crystal, space group, system, observed, functional, calculated lowest direct band-gap energy E_dir [eV]
NaSe (sodium diselenide), R3m, keeping the NaS lattice, -, HSEsol, 1.224
3R-WS2, R3m, +3% shear strain between [1-100] and [11-20], "unstrained WS2 (3R, R3m): smallest direct gap 2.06 eV (77 K, A exciton transition energy, exciton binding not added)", DD-PBE0, 2.272